HSE06 (partly with r2SCAN force constants) + T-matrix and Boltzmann transport run on rutile SnO2 (space group P42/mnm), P on Sn's site, charge +1, no free-carrier scattering, 1e20 defects/cm³, averaged over directions (remark: the same calculation in r2SCAN missed its lab check on dopants that give free carriers) finished: lattice thermal conductivity at 300 K (with only the defect's mass change) = 41.6 W/(m K)
r2SCAN on PBEsol geometries run on TaC (space group #225), random distribution of B on the C sublattice, 24% of C sites, equivalent to 12.0 per 100 total lattice sites finished: rough share of the projected density of states at the Fermi level (on Ta) = 82 %, rough share of the projected density of states at the Fermi level (on C) = 13 %, rough share of the projected density of states at the Fermi level (on B) = 5 %
r2SCAN meta-GGA run on 2H-WS2 (space group #194), H interstitial (H_i), 2H phase, experimental lattice parameters, charge state +1, D_3h symmetry finished: mean distance from H to 3 W neighbours (for the defect's H) = 1.849 Å, net spin moment = 0 μB
r2SCAN-D4//ωB97X-D3(BJ) run on the gas-phase dissociative ionization e⁻ + Ni(EtCp)(OH) → Ni(OH) + EtCp⁺ + 2 e⁻ (remark: not checked against measurements; a ground state's spin is unsure) finished: thermochemical threshold energy at 0 K = 11.39 eV
r2SCAN+rVV10 run on non-crystalline SiO2 with 4.1 surface OH groups per square nanometer, reaction [C5H9O2]* + Hf(NMe2)4 → NMe2* + [C5H9O2]Hf(NMe2)3 (Hf(NMe2)4 = tetrakis(dimethylamido)hafnium) at a full inhibitor layer of pivalic acid (bound by tBuCOOH + OH* → C5H9O2* + H2O; 2.8 per nm²), simulation cell cross-section 1.45 nm² (remark: an unconfirmed saddle; one patch of a glass that a learned potential made; the slab has a lower form) finished: Bader charge of the reacting Si atom at the transition state = 3.31 e, Bader charge of the reacting O atom at the transition state = -1.44 e, Bader charge of the reacting Hf atom at the transition state = 2.52 e, Bader charge of the reacting N atom at the transition state = -1.22 e
B2GP-PLYP-D3(BJ)//ωB97X-D3(BJ) run on ion-pair production in the gas phase (e + MoHCl2 → MoCl2⁺ + H⁻ + e) (remark: not checked against measurements) finished: thermochemical threshold energy at 0 K = 10.46 eV
PBEsol (partly with r2SCAN force constants) + T-matrix and Boltzmann transport run on zinc blende InP, F on the P site (FP), F relaxes away from the ideal site, net defect charge +2, phonon scattering by carriers not included (remark: the same calculation in r2SCAN missed its lab check on dopants that give free carriers; the defect's scattering is probably a little low; rough, as it's largely extrapolated to long waves; rough, as an atom is too loosely held to be harmonic) finished: lattice thermal conductivity at 300 K (1e21 defects/cm³) = 3.80 W/(m K)
PBE0-D3(BJ) run on gas-phase reaction Ti(NMe2)4(PMe3) → Ti(NMe2)4 + PMe3 finished: Ti-P distance to the leaving ligand in the reactant = 2.839 Å, total Wiberg-Mayer bond order to the leaving ligand = 0.24, relaxed force constant of the bond that breaks = 29 N/m, Bader charge on the leaving ligand in the reactant = 0.06 e, electronic dissociation energy to unrelaxed fragments = 72 kJ/mol